We ran PW6B95-D3(BJ)//ωB97X-D3(BJ) on gaseous Ni(tmeda)(OOH)Cl (tmeda: tetramethylethylenediamine) and found that its energy of the singlet relative to the triplet is 31.6 kJ/mol.

We ran PBE0-D3(BJ)//ωB97X-D3(BJ) on gaseous Re(HCOO)Cl4 (remark: the singlet is spin-contaminated, so the true gap may be twice this; strong spin-orbit coupling is left out) and found that its energy of the singlet relative to the triplet is 28.6 kJ/mol.

When gaseous Mo(OH)3Cl is calculated with PW6B95-D3(BJ)//ωB97X-D3(BJ) (remark: the singlet is spin-contaminated, so the true gap may be twice this), the energy of the singlet relative to the triplet is 35.1 kJ/mol.

We ran r2SCAN-D4//ωB97X-D3(BJ) on gaseous Mo(CH3O)CpCl2 and found that its energy of the singlet relative to the triplet is 21.0 kJ/mol.

We ran PBE0-D3(BJ)//ωB97X-D3(BJ) on gaseous Ni(HCOO)(acac) (acac: acetylacetonate) (remark: the singlet is spin-contaminated, so the true gap may be twice this; a ground state's spin is unsure) and found that its energy of the singlet relative to the triplet is 5.9 kJ/mol.

We ran PBE0-D3(BJ)//ωB97X-D3(BJ) on gaseous Mo(CH3O)3Cl (remark: the singlet is spin-contaminated, so the true gap may be twice this) and found that its energy of the singlet relative to the triplet is 37.1 kJ/mol.